AuHf4In in P4/mmm, Mössbauer signal from 197Au nuclei by DFT (r2SCAN) → gold quadrupole splitting Δ -2.25 mm/s, principal component of the electric field gradient at the gold site -21.2 ×10²¹ V/m², gold electric field gradient (EFG) asymmetry parameter 0.00
Ba3IrO6Tl in R-3c, Mössbauer signal from 193Ir nuclei by DFT (r2SCAN) → iridium quadrupole splitting Δ 2.40 mm/s, principal component of the electric field gradient at the iridium site 15.5 ×10²¹ V/m², iridium electric field gradient (EFG) asymmetry parameter 0.00
Ir2Ni3 in R-3m, Mössbauer signal from 193Ir nuclei by DFT (r2SCAN) → iridium quadrupole splitting Δ 0.96 mm/s, principal component of the electric field gradient at the iridium site 6.24 ×10²¹ V/m², iridium electric field gradient (EFG) asymmetry parameter 0.00
Ca2IrPdP2 in Pmc21, 193Ir Mössbauer spectrum by DFT (r2SCAN) → iridium quadrupole splitting Δ 4.69 mm/s, principal component of the electric field gradient at the iridium site 28.5 ×10²¹ V/m², iridium electric field gradient (EFG) asymmetry parameter 0.65
AlAu2Cu2MgSc2 in P-4m2, Mössbauer signal from 197Au nuclei by DFT (r2SCAN) → gold quadrupole splitting Δ 0.63 mm/s, principal component of the electric field gradient at the gold site 5.72 ×10²¹ V/m², gold electric field gradient (EFG) asymmetry parameter 0.43
BiIrO6Sc in P-31c, Mössbauer signal from 193Ir nuclei by DFT (r2SCAN) → iridium quadrupole splitting Δ 0.48 mm/s, principal component of the electric field gradient at the iridium site 3.05 ×10²¹ V/m², iridium electric field gradient (EFG) asymmetry parameter 0.33
CoIr2Rh in I4/mmm, Mössbauer signal from 193Ir nuclei by DFT (r2SCAN) → iridium quadrupole splitting Δ 0.68 mm/s, principal component of the electric field gradient at the iridium site 4.41 ×10²¹ V/m², iridium electric field gradient (EFG) asymmetry parameter 0.00
TaNbPtAu in P4mm, 197Au Mössbauer spectrum by DFT (r2SCAN) → gold quadrupole splitting Δ -0.70 mm/s, principal component of the electric field gradient at the gold site -6.64 ×10²¹ V/m², gold electric field gradient (EFG) asymmetry parameter 0.00
CrIrTi2 in P4/mmm, Mössbauer signal from 193Ir nuclei by DFT (r2SCAN) → iridium quadrupole splitting Δ 3.09 mm/s, principal component of the electric field gradient at the iridium site 20.0 ×10²¹ V/m², iridium electric field gradient (EFG) asymmetry parameter 0.00
IrNSr in P42/mmc, Mössbauer signal from 193Ir nuclei by DFT (r2SCAN) → iridium quadrupole splitting Δ -8.61 mm/s, principal component of the electric field gradient at the iridium site -55.8 ×10²¹ V/m², iridium electric field gradient (EFG) asymmetry parameter 0.05
AuCaY2 in Cmcm, Mössbauer signal from 197Au nuclei by DFT (r2SCAN) → gold quadrupole splitting Δ 3.25 mm/s, principal component of the electric field gradient at the gold site 28.0 ×10²¹ V/m², gold electric field gradient (EFG) asymmetry parameter 0.77
IrInSn2 in Cmcm, 193Ir Mössbauer spectrum by DFT (r2SCAN) → iridium quadrupole splitting Δ -0.63 mm/s, principal component of the electric field gradient at the iridium site -3.73 ×10²¹ V/m², iridium electric field gradient (EFG) asymmetry parameter 0.80
Al3Ir2Mg in Cmmm, Mössbauer signal from 193Ir nuclei by DFT (r2SCAN) → iridium quadrupole splitting Δ -2.97 mm/s, principal component of the electric field gradient at the iridium site -19.1 ×10²¹ V/m², iridium electric field gradient (EFG) asymmetry parameter 0.24
Fe4GaIr2Si in P-4m2, Mössbauer signal from 193Ir nuclei by DFT (r2SCAN) → iridium quadrupole splitting Δ -0.03 mm/s
CuIr2Rh6 in C2/m, Mössbauer signal from 193Ir nuclei by DFT (r2SCAN) → iridium quadrupole splitting Δ -0.64 mm/s, principal component of the electric field gradient at the iridium site -3.96 ×10²¹ V/m², iridium electric field gradient (EFG) asymmetry parameter 0.58
AuNiY3 in C2/m, Mössbauer signal from 197Au nuclei by DFT (r2SCAN) → gold quadrupole splitting Δ -1.10 mm/s, principal component of the electric field gradient at the gold site -9.89 ×10²¹ V/m², gold electric field gradient (EFG) asymmetry parameter 0.53
AuMg3Sr in P21/m, Mössbauer signal from 197Au nuclei by DFT (r2SCAN) → gold quadrupole splitting Δ -2.16 mm/s, principal component of the electric field gradient at the gold site -18.5 ×10²¹ V/m², gold electric field gradient (EFG) asymmetry parameter 0.81
Mg3AuIn in Pm-3m, 197Au Mössbauer spectrum by DFT (r2SCAN) → gold quadrupole splitting Δ -1.84 mm/s, principal component of the electric field gradient at the gold site -17.3 ×10²¹ V/m², gold electric field gradient (EFG) asymmetry parameter 0.00
BCaIr in P-6m2, Mössbauer signal from 193Ir nuclei by DFT (r2SCAN) → iridium quadrupole splitting Δ 0.25 mm/s
IrPt2 in I4/mmm, 193Ir Mössbauer spectrum by DFT (r2SCAN) → iridium quadrupole splitting Δ 0.06 mm/s, principal component of the electric field gradient at the iridium site 0.41 ×10²¹ V/m², iridium electric field gradient (EFG) asymmetry parameter 0.00
Au3IrSc4 in P4/mmm, Mössbauer signal from 193Ir nuclei by DFT (r2SCAN) → iridium quadrupole splitting Δ -0.09 mm/s, principal component of the electric field gradient at the iridium site -0.56 ×10²¹ V/m², iridium electric field gradient (EFG) asymmetry parameter 0.00
AgAuLa in P-6m2, Mössbauer signal from 197Au nuclei by DFT (r2SCAN) → gold quadrupole splitting Δ 3.16 mm/s, principal component of the electric field gradient at the gold site 29.8 ×10²¹ V/m², gold electric field gradient (EFG) asymmetry parameter 0.00
IrMnNi4 in Cmmm, Mössbauer signal from 193Ir nuclei by DFT (r2SCAN) → iridium quadrupole splitting Δ -1.18 mm/s, principal component of the electric field gradient at the iridium site -7.39 ×10²¹ V/m², iridium electric field gradient (EFG) asymmetry parameter 0.48
Ag2Br8IrK in P-1, Mössbauer signal from 193Ir nuclei by r²SCAN+rVV10 → iridium quadrupole splitting Δ -1.90 mm/s, principal component of the electric field gradient at the iridium site -12.0 ×10²¹ V/m², iridium electric field gradient (EFG) asymmetry parameter 0.38